An In atom (bonded to 5 O at 2.07 to 2.24 Å) in underdense amorphous InGaZnO₄ of density 4.75 g/cm³ (non-defective cell, melt-quench realization 1) was studied in HSE06 on r²SCAN geometries (remark: such values missed their lab check, which had only other elements; a learned potential made the glass), where its ¹¹⁵In quadrupolar coupling constant C_Q equals -151 MHz.